| formula | case | functional | shortest Cl-Mo distance from the solute [Å] | Bader charge of the Cl solute [e] | Voronoi volume of the Cl solute [Å³] |
|---|---|---|---|---|---|
| Cl at the Σ19 (116)[1-10] symmetric tilt grain boundary in bcc Mo | most stable site, one solute atom per 0.61 nm² | r2SCAN meta-GGA | 2.41 | -0.88 | 15.5 |